{"compound": "amorphous InGaZnO4 cooled from the melt at 3 K/ps", "system": "In atom (neighbours O at 2.08, 2.14, 2.15, 2.22, 2.24 and 2.30 Å; nearest metal Zn at 2.92 Å; 4.73 Å from the defect) at an O vacancy (charge +1; the missing O was bonded to 1 Ga and 2 Zn; nearest metals Ga at 1.8 Å, Zn at 2.1 Å, Zn at 2.1 Å, Zn at 3.2 Å and Zn at 3.5 Å)", "method": "HSE06 on r2SCAN geometries", "remark": "not checked against measurements; a learned potential made the glass; this method's Ga and In couplings were 30 to 70% too small in two measured radicals; the isotropic part lacks core polarization; this form is never the stable one in HSE06", "isotropic hyperfine parameter a for In-115 [MHz]": 83.7, "smallest-magnitude principal value of the ¹¹⁵In hyperfine tensor [MHz]": 82.6, "principal value of A(¹¹⁵In) with the second-largest magnitude [MHz]": 83.1, "¹¹⁵In HFCC (largest-magnitude principal component) [MHz]": 85.3}